| formula | case | functional | remark | result |
|---|---|---|---|---|
| Si dangling bond (backed by two Si and one O) near the interface of SiO2 on Si(001) under 1.5% biaxial compression | 0.8 angstroms inside the silicon from interface 2 | r2SCAN meta-GGA | one site in one model; the same calculation in HSE06 failed its lab check | effective correlation energy U (charge 0) 0.77 eV |
| nitrogen substituting for oxygen in amorphous InGaZnO$_4$ with a low density of 4.75 g/cm³ | O site with Ga–O = 1.82 Å and In–O = 2.07, 2.17 Å before defect formation | DD-PBE0 | a learned potential made the glass; not checked against measurements, and a related check on crystals missed; a single hole may be bound too weakly; one site in one model | effective correlation energy U 1.54 eV |
| interstitial carbon close to the interface of SiO$_2$ with the (11$\bar{2}$0) face of 4H-SiC | 0.9 Å into the 4H-SiC from interface 1, bonded to 1 C + 2 Si at charge +2, bonded to 1 C + 3 Si at charge -2 | HISS | one site in one model; a lower state of another sort isn't counted; the defect moves or rebonds away from this site; not converged with the cell's size; the same calculation in HSE06 missed its lab check | effective correlation energy U (charge -1) -0.37 eV |